DFT results

r²SCAN run on Ba₂InO₆Sc (space group Fm3̄m) finished: magnetization M = 0.20 Bohr magnetons per atom
r²SCAN run on Co₆Ge₂Zr₃ (space group Im3̄m) finished: volume magnetization μ0M = 0.64 T, Fermi-level spin polarization = -63 %
r²SCAN run on B₂Fe₆Mn (space group Immm) finished: volume magnetization μ0M = 2.22 T, Fermi-level spin polarization = -38 %
r2SCAN+U run on Cu₂KMg₂O₁₂V₃ (space group C2/c) finished: ⟨q_Bader⟩(K) = 0.86 e, ⟨q_Bader⟩(Cu) = 1.26 e, ⟨q_Bader⟩(Mg) = 1.77 e, ⟨q_Bader⟩(V) = 2.30 e, ⟨q_Bader⟩(O) = -1.15 e
r²SCAN run on In₃IrMg₃Pd₂ (space group P6̄2m) finished: CIE L* = 81, colour parameter a* = 3, color parameter b* = 9, C* value in CIELAB color space = 10
r²SCAN run on As₂CCa₂Ru₂ (space group C2/m) finished: 3d-projected local density of states at the Fermi level per eV per calcium atom = 0.33, 4d-projected local density of states at the Fermi level per eV per ruthenium atom = 0.75, 2p-projected local density of states at the Fermi level per eV per carbon atom = 0.20, 4s-projected local density of states at the Fermi level per eV per arsenic atom = 0.021, 4p-projected local density of states at the Fermi level per eV per arsenic atom = 0.31
r²SCAN run on Ag₂GePbS₄ (space group Ama2) finished: per-atom electron population of the occupied Ag(4d) states = 9.8, occupied Ag 4d band centre relative to the VBM = -3.50 eV, per-atom electron population of the occupied Pb(6s) states = 2.0, occupied Pb 6s band centre relative to the VBM = -7.55 eV, per-atom electron population of the occupied Pb(6p) states = 1.5, per-atom electron population of the occupied Ge(4s) states = 1.2
r²SCAN run on Zr5V5Si6 (space group Amm2) finished: volume magnetization μ0M = 0.058 T, Fermi-level spin polarization = 8 %